Computed values

The reaction Si-O + H2 → Si-H + H-O of one molecule with one Si-O bond in amorphous silicon oxycarbide with 9% C and no H (modelled as Si42C10O64) (at one 1.67 Å bond picked for a low transition state, with the attacked Si bonded to 4 O, and the leaving O to 2 Si at an angle of 158° to the bond) was studied in PBE0-D3(BJ) on r2SCAN+rVV10 geometries (remark: the glass is a bond-switching model), where its computed HOMO–LUMO gap at Γ of the initial molecule-free cell equals 6.71 eV, its computed reactant-state energy gap of the cell at the Gamma point (molecule alongside) equals 6.72 eV, its computed zone-center band gap of the transition-state supercell equals 6.78 eV and its computed Γ–Γ gap of the periodic cell in the product configuration equals 6.83 eV. Within HSE06, N on the O site (N_{O}) in β-Ga2O3 (C2/m) (on the O site with 3 Ga neighbours at a mean 1.91 Å, net spin 1 μB at charge +2 and 0 μB at charge +1, in a metastable form at charge +1) is found to have a charge-state transition level (+2/+1) referenced to the VBM of 2.13 eV and a charge-state transition level (+2/+1) under the CBM of 2.08 eV. Within r2SCAN, the Al-H pair (Al on Cu's site and interstitial H) in Cu (Fm-3m) (108-site supercell, 3.14 Å apart, sharing 3 host neighbours, H beside 6 Cu) is found to have a shortest hydrogen-copper distance of 1.82 Å. Within r2SCAN, the As-C pair (As_{C}–C_{i}) in diamond (C) (charge 0, Cs symmetry, local vibrational mode: the 2nd highest of 4 found about its light atoms, mostly of atoms other than the defect's C) (remark: the defect's name may not fit its relaxed structure; the defect has a further local mode, which wasn't calculated) is found to have a modal kinetic energy fraction (one C at 1.33 Å from the defect C) of 0.53, a normalised kinetic energy distribution (KED) weight of the C atom contributing more to the mode out of 2 nearby of 0.19, a squared amplitude of the normalized mass-weighted eigenvector on a nearby C atom (smaller value of 2 such atoms) of 0.19 and a proportion of the vibrational mode's kinetic energy localised on the carbon of the defect of 0.07. a freestanding (-101)-oriented monoclinic Hf0.5Zr0.5O2 (P21/c) thin film with a thickness of 7 cation layers (Hf and Zr in alternate planes, bare) was studied in one-shot HSE06 on r2SCAN+rVV10 orbitals and geometries (remark: not checked against measurements; the k-mesh can miss a band edge), where its mean IE of the two faces equals 7.50 eV, its electron affinity χ (two-surface average) equals 1.80 eV and its computed band gap E_g (counting any surface states) equals 5.7 eV. A Cl atom (bonded to Zr) of intact adsorbed ZrCl4 on clean β-Si3N4(0001) slab (coverage 0.67 per nm²) was studied in HSE06 ΔSCF on r2SCAN+rVV10 geometries (remark: not checked against measurements; the surface is metastable, as it has a lower form), where its Cl 2p3/2 core-level shift (CLS) from the line of Cl bound to Zr in gas-phase ZrCl4 equals -2.27 eV. a free-standing (101) film of 6 cation layers cut from tetragonal (P42/nmc) ZrO2 (indexed on a 3.6 × 3.6 × 5.2 Å cell, bare, doped with 1 Si for Zr per 45 Å² cell, dopants in the second cation layer) was studied in LDA on r2SCAN+rVV10 geometries (remark: the same calculation in r2SCAN+rVV10 missed its lab check), where its E_seg (vs. middle of the slab, negative = favorable) equals -0.090 eV per Si. Within transition-state theory on HSE06-D3(BJ)//r2SCAN+rVV10, the reaction HfCl4 → HfCl3* + Cl* at a full inhibitor layer of aniline (bound by aniline + OH* → C6H6N* + H2O; 3.6 per nm²) on wurtzite-type CoO(0001) surface with a bridging OH coverage of 5.7 nm⁻² (model of the native oxide of Co) (1.40 nm² cell, gas at 10 Pa) (remark: not checked against measurements; from a constrained structure, not a true saddle; other bonds change too; the constraint may raise the top; with estimated vibrations) is found to have a common logarithm of the net per-site reaction rate in s⁻¹ at 150 °C, competition from other reactions ignored of 4.2, a common logarithm of the net per-site reaction rate in s⁻¹ at 250 °C, competition from other reactions ignored of 4.1 and a common logarithm of the net per-site reaction rate in s⁻¹ at 350 °C, competition from other reactions ignored of 4.1.